Computed values

Zn substituting for Ni at the Σ3 (112)[1-10] symmetric tilt grain boundary in CsCl-type NiAl, 1.24 solute atoms per nm² | r2SCAN + Landauer transport (remark: this method missed its lab check on pure metals' clean boundaries; may not be converged) | solute contribution to the specific grain boundary resistance: 0.019 fΩ m² | specific resistance: 0.310 fΩ m² | electron reflection coefficient R (mean): 24.5 % | area-normalized Landauer conductance: 0.7910 ×10¹⁵ S/m²